Calculated properties

With DD-PBE0 on HSE06 geometries, we obtain for the F-P pair (F_O–P_Si) in hafnon (hafnium(IV) silicate) (charge -1, spin 1/2, about C1 symmetry, nucleus: Si with 4 O at 1.66 to 1.74 Å and 1 P at 2.45 Å, 2.45 Å from the atom with the most spin) (remark: this charge is never the stable one; the isotropic part lacks core polarization) an isotropic ²⁹Si hyperfine coupling a of -34.6 MHz and an axial ²⁹Si hyperfine coupling b (A∥ = a + 2b) of -4.23 MHz.

With ωB97M-V/SMD//B3LYP-D4, we obtain for TS1 for Si–O cleavage by H3PO4 in the SiO2 cluster model Si(OH)3-OSiH3 in aqueous solution (6 further explicit waters, etchant at 1 mol/L, associative path; at this point: Si-O forms) a Si-O Wiberg bond order (bond to the leaving group) of 0.64, an intrinsic atomic orbital charge on the central Si of 1.89 e, an intrinsic atomic orbital charge on the leaving O of -1.03 e and a Si-O Wiberg bond order (forming bond) of 0.25.

Calculations on the band of the C-C stretch of CH3 bonded to C (the lower in wavenumber of 2 such; 3 modes per cell) at the reacting site after the step O-H* + Hf(OiPr)4 → O-Hf(OiPr)3* + iPrOH on α-cristobalite SiO2(101) with 4.9 single silanols per nm² (1.6 nm² cell) with r²SCAN+rVV10 (remark: the product may have lower forms) yield a mean length of the stretching bonds of 1.519 Å, a Cartesian force constant between the bond's two atoms (along the bond) of 18.3 eV/Å² and a share of the named motion in the band of 54 %.

With r²SCAN, we obtain for interstitial Co in amorphous WO3 (defect charge +3, ensemble average over cells) (remark: a learned potential made the glass) a Bader charge of Co (at the start of migration) of 1.71 e, a net spin moment (at the start of migration) of 4 μB, a distance from Co to its nearest atom (at the start of migration) of 1.73 Å and a strain energy of the glass (at the start of migration) of 3.50 eV.

With RPBE on r²SCAN geometries, we obtain for interstitial P in amorphous Ta2N (geometry-optimized from the largest cavities, site average) (remark: the same calculation in r2SCAN missed its lab check; a learned potential made the glass; the glass settled further at some sites; other atoms move most in some hops; an estimate, as the glass settled further at some sites; single hops understate the barrier to diffusion) a solution energy at the easiest hop's saddle (against bulk P) of 0.29 eV.

With r²SCAN on r²SCAN+rVV10 geometries, we obtain for a surface Ir atom (bonded to 9 Ir, and to Nb of the adsorbate; level with the adsorbate-free surface's top heavy atom) beside intact adsorbed NbCl5 on bare Ir(111) surface (surface coverage 0.98 nm⁻²) a Bader charge of Ir (ground state) of -0.28 e and a Bader charge of Ir (with the core hole, counting its charge) of -0.41 e.

With r²SCAN, we obtain for a complex of one nitrogen vacancy and 2 hydrogen atoms near the interface of Si3N4 on the polar surfaces of Al0.25Ga0.75N (1.4 Å deep in Al0.25Ga0.75N, measured from interface 1, its cation face (0001) adjoining Si3N4) (remark: one site in one model; the passivant doesn't stay bonded at the defect; its depth differs with its charge; not checked against measurements) a binding energy (positive if bound) relative to 2 free H atoms (charge +3 before and after) of 7.31 eV, a binding energy (positive if bound) relative to 2 free H atoms (charge +2 before and after) of 5.72 eV, a binding energy (positive if bound) relative to 2 free H atoms (Fermi level at the VBM of Al0.25Ga0.75N) of 7.31 eV and a binding energy (positive if bound) relative to 2 free H atoms (Fermi level at mid-gap of Al0.25Ga0.75N) of 4.58 eV.

With PBE0-D3(BJ)/SMD//B3LYP-D4, we obtain for HF2⁻-induced cleavage of the Si-C bond of SiF3-C2H5 in water (cluster model of an as-deposited or plasma-treated low-k film) (plus 3 explicit H2O, etchant conc. 1 M, proceeding associatively) (remark: this method missed its lab check) a Gibbs energy barrier at 25 °C (largest rise from the reactants or any minimum reached first) of 120.8 kJ/mol and a log10 of the Eyring rate per bond in s⁻¹ (25 °C, 1 mol/L of etchant) of -8.4.

Calculations on the reaction 1/2 Ni(s) + HI(g) → 1/2 NiI2(s) + 1/2 H2(g) with r²SCAN+rVV10//rev-vdW-DF2 (remark: not checked against measurements) yield an electronic reaction energy of -0.88 eV, a reaction free energy with each gas at 1 bar (200 °C) of -0.43 eV, a reaction free energy with each gas at 1 bar (300 °C) of -0.34 eV and a reaction free energy with each gas at 1 bar (400 °C) of -0.26 eV.

Calculations on an ordered monolayer of the phosphonic acid C2H7O3P (R-PO(OH)2 → RPO3H* + H*, R = ethyl, H* on a surface anion) on bare ZnO(10-10) in the wurtzite structure (3.98 molecules/nm², 2 per cell) with rev-vdW-DF2 (remark: this kind of calculation missed its lab check; a proton has passed between the heads, so the equation gives their average form) yield a monolayer thickness (from the uncoated surface's top atom to the molecules', not counting H) of 4.8 Å.

With LAK with a full core hole on r²SCAN geometries, we obtain for an O atom (neighbours Zn at 1.93 Å (which has 4 O), In at 2.04 Å (5 O), In at 2.20 Å (6 O)) in amorphous phase of In-Ga-Zn-O with 2:1:2 cation stoichiometry (defect-free quenched configuration #6, spectral broadening 1 eV, measured ZnO peak used as the energy calibration standard) (remark: not checked against measurements; a learned potential made the glass) a peak cross-section of the O K-edge absorption (1st of 5 peaks) of 0.85 Mb, a peak cross-section of the O K-edge absorption (2nd of 5 peaks) of 0.84 Mb, a peak cross-section of the O K-edge absorption (3rd of 5 peaks) of 0.50 Mb, a peak cross-section of the O K-edge absorption (4th of 5 peaks) of 0.39 Mb and a peak cross-section of the O K-edge absorption (5th of 5 peaks) of 0.44 Mb.

Calculations on SiCl4 adsorbed on Ni/Si-terminated NiSi(111) precovered with 6.9 Cl per nm² (1.16 nm² cell) with r²SCAN+rVV10//rev-vdW-DF2 (remark: the same calculation in rev-vdW-DF2 missed its lab check on clean surfaces) yield an adsorption energy (negative if bound) of -0.40 eV and a change in adsorption energy from the clean surface (positive if weaker) of 0.04 eV.

Calculations on a missing F atom (V_F) in cubic calcium difluoride (CaF2) in Fm-3m, #225 (overall spin moment 0 μB when the defect charge is +1, 1 μB when it is 0) with HSE yield a transition level above valence band (+1/0) of 7.66 eV and a transition level below conduction band (+1/0) of 1.78 eV.

Calculations on the Sn-vacancy pair (Sn_Ga–V_Ga) in wurtzite gallium mononitride in P63mc, #186 (charge +1, spin 3/2, about Cs symmetry, nucleus: Ga with 4 N at 1.92 to 1.95 Å, 3.91 Å from the atom with the most spin, mean of 2 alike) with r²SCAN on HSE06 geometries (remark: the ground state is unsure; the isotropic part lacks core polarization; in a test radical the isotropic part was over 25% off the all-electron value) yield an isotropic ⁶⁹Ga hyperfine coupling a of -36.7 MHz and an axial ⁶⁹Ga hyperfine coupling b (A∥ = a + 2b) of -0.34 MHz.

With HSE06 (partly with r²SCAN force constants) + T-matrix and Boltzmann transport, we obtain for Sn incorporated on the Te sublattice (Sn_Te) in zinc-blende ZnTe (-2 charge state, 1 × 10²⁰ defects per cm³, at 300 K within the relaxation time approximation, excluding scattering by free carriers) (remark: the same calculation in r2SCAN missed its lab check on dopants that give free carriers; the defect's scattering is probably a little low; the change in the bonds probably reaches beyond the atoms calculated) a phonon frequency (below which 50% of the heat is carried) of 0.89 THz and a phonon mean free path (below which 50% of the heat is carried) of 410 nm.

Calculations on a C atom (in C3H9NOZr; bonded to 3 H and C) of the adsorbed product of the step (O)2Zr(NEtMe)2* + H2O → (O)2Zr(NEtMe)(OH)* + HNEtMe (earlier: Zr(NEtMe)4 binds at O-H and loses NEtMe as HNEtMe, then the grafted group loses NEtMe as HNEtMe to another O-H) on hydroxylated monoclinic ZrO2(-111), with 4.5 bridging OH per nm² (coverage 0.75 per nm²) with r²SCAN on r²SCAN+rVV10 geometries (remark: the product may have lower forms) yield a Bader charge of C (ground state) of 0.00 e, a Bader charge of C (with the core hole, counting its charge) of -1.13 e and an adsorbate's gain of Bader electrons with the core hole (which overstates the charge transfer) of 0.14.

Calculations on an ordered monolayer of the phosphonic acid C12H27O3P (R-PO(OH)2 → RPO3H* + H*, R = dodecyl, H* on a surface anion) on uncoated AlN(10-10) substrate (3.24 molecules/nm², 1 per cell) with r²SCAN+rVV10 on rev-vdW-DF2 geometries (remark: this kind of calculation missed its lab check; such changes were mostly too negative; protons moved, so the layer isn't quite the equation's product) yield a change in work function on coating (the step in the vacuum level, with no band bending) of 0.74 eV.

With HSE, we obtain for a substitutional Cd atom (Cd_Ge) in diamond-cubic germanium in Fd-3m, #227 (most stable configuration of each charge state) an isotropic principal value of the elastic dipole (positive if it expands the crystal) (charge -2, Fermi level at the valence band top) of 5.9 eV.

Calculations on an O vacancy holding one H (charge -1; with two electrons trapped on metals) in amorphous phase of In-Ga-Zn-O with 2:1:1 cation stoichiometry with r²SCAN (remark: not checked against measurements; a learned potential made the glass; without the cell's charged background, about 0.2 eV higher per unit of positive charge; with the core hole its sign may differ; most sites may ionize in a larger cell; some sites aren't minima in HSE06; some sites include a lasting rearrangement of the glass; most sites are probably less stable than at charge +1) yield an initial-state O 1s binding-energy shift (averaged over the O within 4 Å of the defect, relative to the same atoms without it, mean over 34 sites) of -0.06 eV, an initial-state O 1s binding-energy shift (averaged over the O within 4 Å of the defect, relative to the same atoms without it, lowest of 34 sites) of -0.24 eV and an initial-state O 1s binding-energy shift (averaged over the O within 4 Å of the defect, relative to the same atoms without it, highest of 34 sites) of 0.17 eV.

Calculations on an O atom (bonded to 3 In and 1 Zn; 3.12 Å from the defect) (the lower in coupling of 2 such) at an O vacancy holding one H (charge -1; as H on metal; the missing O was bonded to 2 In and 2 Zn; nearest metals Zn at 1.8 Å, Zn at 1.9 Å, In at 2.1 Å, In at 2.6 Å and Zn at 3.7 Å) in amorphous phase of In-Ga-Zn-O with 3:1:1 cation stoichiometry with HSE06 on r²SCAN geometries (remark: such values missed their lab check; a learned potential made the glass; it may ionize in a larger cell; metals trap two of the electrons, and in HSE06 such forms are almost never as stable as charge +1) yield a quadrupole coupling C_Q of ¹⁷O of -0.91 MHz.

With HSE06 on r²SCAN+rVV10 geometries, we obtain for layered hexagonal AlN co-doped with 16.7 cat% Be and 16.7 cat% Sn, held flat (zero pressure, one Al32Be8Sn8N48 SQS) (remark: not checked against measurements) an energy relative to the wurtzite phase of 290.7 meV per formula unit.

Calculations on Hf incorporated on the Ga sublattice (Hf_Ga) in zinc-blende gallium monophosphide (charge -1, spin 1, about C3v symmetry, nucleus: Ga with 4 P at 2.35 to 2.36 Å, 7.73 Å from the atom with the most spin, mean of 6 alike) with HSE (remark: rough, as it's sensitive to the k-mesh; the isotropic part lacks core polarization) yield an isotropic ⁶⁹Ga hyperfine coupling a of 10.3 MHz and an axial ⁶⁹Ga hyperfine coupling b (A∥ = a + 2b) of 0.36 MHz.

Calculations on an O atom (bonded to 1 In and 3 Zn at 1.89 to 2.27 Å) in amorphous In-Ga-Zn oxide (In:Ga:Zn = 2:1:3) (defect-free, quenched sample 3) with r²SCAN with semicore states (remark: such values missed their lab check; a learned potential made the glass) yield a quadrupole coupling C_Q of ¹⁷O of 1.91 MHz.

With ωB97M-V/SMD//B3LYP-D4, we obtain for the cleavage by two HF of the Si–N bond of Si(OSiH3)2(NH2)–NHSiH3, a silicon oxynitride cluster, in aqueous medium (1 M pre-complexed etchant, +3 explicit H2O, associative route) (remark: this method missed its lab check) an electronic energy of the reactant complex relative to the separated reactants of -62.3 kJ/mol, an electronic energy of the first transition state relative to the separated reactants (Si-F forms and H transfer) of -62.2 kJ/mol, an electronic energy of the first intermediate relative to the separated reactants (adduct) of -121.0 kJ/mol, an electronic energy of the second transition state relative to the separated reactants (2 H transfers) of -84.8 kJ/mol, an electronic energy of the second intermediate relative to the separated reactants (adduct) of -103.6 kJ/mol and an electronic energy of the third transition state relative to the separated reactants (Si-F forms) of -104.7 kJ/mol.